formula, method, result
rhombohedral AlF3(10-11)/orthorhombic LaAsTe(100), r²SCAN+rVV10, work of interfacial separation 0.329 J m-2; smallest cross-interface atomic separation 2.64 Å; potential step due to the interface dipole 1.59 eV
cubic NdB6(111)/orthorhombic Ag3Sn(100), r²SCAN+rVV10, work of interfacial separation 1.37 J m-2; smallest cross-interface atomic separation 2.50 Å; work function of NdB6 minus that of Ag3Sn -0.557 eV
P4/nmm CaHBr(001) on F-43m InP(100), r²SCAN+rVV10, work of interfacial separation 0.210 J m-2; smallest cross-interface atomic separation 3.37 Å; potential step due to the interface dipole -0.261 eV
P21/c NdCuS2(001) on P21/c LaVO4(001), r²SCAN+rVV10, work of interfacial separation 0.938 J m-2; smallest cross-interface atomic separation 2.43 Å; potential step due to the interface dipole 0.799 eV